Simulation summary

Compound & System & Functional & Remark & Energy of S in the substitutional position above its ground-state configuration there [eV] & Relative stability of the S_Cu–V_Cu pair (energy above the most stable S state there) [eV] & Relative energy of the S interstitial or interstitialcy, referenced to the most stable S state there [eV] \\
\hline
S diffusion along the coincidence interface of Cu(001) with TiN(001) & matched at 13:9 surface cells, rotated by 33.7°, TiN strained by 1.5% and 1.5% & r²SCAN & this method missed its lab check; an idealized interface & 0.01 & 0.00 & 0.22 \\